DFT results

| Compound | Space group | Case | Functional | Result |
|---|---|---|---|---|
| IrPt | R-3m | on the lattice of IrRh | hybrid DFT (HSE06) | density of states within about 0.2 eV of the Fermi level 0.935 states/eV per atom; mean Fermi velocity 6.403 10⁵ m/s |
| trigonal TaWSiC3 | #156 | - | hybrid DFT (HSE06) | bulk modulus 240 GPa |